DFT results

With DFT-HSE06, we obtain for a Ga dangling bond (backed by two As and one O) with added F near the interface of Al2O3 on Ga-terminated GaAs(001) (interface 2: GaAs(001)/Al2O3, lower GaAs face, cation termination, 0.5 Å into GaAs) (remark: one site in one model; the site was built around H, so may be tight; a lower structure may be missing; not checked against measurements) a binding energy (positive if bound) relative to interstitial F 8.4 Å into the GaAs (Fermi level at the VBM of GaAs) of 2.11 eV, a binding energy (positive if bound) relative to interstitial F 8.4 Å into the GaAs (Fermi level at mid-gap of GaAs) of 2.46 eV and a binding energy (positive if bound) relative to interstitial F 8.4 Å into the GaAs (Fermi level at the CBM of GaAs) of 1.88 eV.